Calculations on the reaction O-H* + O-HfI3* → (O)2HfI2* + HI (later ligand exchange; following O-H* + HfI4 → O-HfI3* + HI; the grafted Hf is bonded to one O and one OH of the surface) on amorphous SiO2 with 4.1 OH per nm² (1.45 nm² cell) with transition-state theory on ωB97M-V//r2SCAN+rVV10 (remark: r2SCAN+rVV10 missed its lab check on barriers; one patch of a glass that a learned potential made; the products lie above the transition state) yield a log10(k/s⁻¹) at 100 °C of 6.6, a log10(k/s⁻¹) at 200 °C of 8.0, a log10(k/s⁻¹) at 300 °C of 8.9 and a log10(k/s⁻¹) at 400 °C of 9.5. Calculations on the etch step (*Si)Si(OH)3 + H2O(g) + H2O(g) → *SiH + H2O(g) + Si(OH)4(g) (H2O breaking the last Si-Si back bond, with a second H2O as the proton's relay; once the site has reacted with 2 H2O) on Si0.5Ge0.5(100)-(2×1), with one H on each dimer atom (at the Si that starts bonded to O at 1.63, O at 1.64, O at 1.65 and Si at 2.36 Å, whose 2.36 Å bond breaks, 1.22 nm² cell) with transition-state theory on r2SCAN+rVV10 (remark: this method missed its lab check on barriers; one random arrangement of the alloy) yield a log10(k/s⁻¹) for barrier crossing from the adsorbed state at 25 °C of -3.7, a log10(k/s⁻¹) for barrier crossing from the adsorbed state at 250 °C of 3.1 and a log10(k/s⁻¹) for barrier crossing from the adsorbed state at 600 °C of 6.8. With transition-state theory on HSE06-D3(BJ)//r2SCAN+rVV10 with a ωB97M-V cluster correction, we obtain for the reaction SiCl2(g) + Cl* → SiCl3* (insertion in a surface bond) at a surface Si atom that is rebonded to a step on chlorine-terminated Si(001)-2×1 surface with SB steps in the rebonded configuration (4.73 nm² surface cell) (remark: not checked against measurements) a log10(k/s⁻¹) from the adsorbed state at 800 °C of 9.8 and a log10(k/s⁻¹) from the adsorbed state at 1000 °C of 10.3.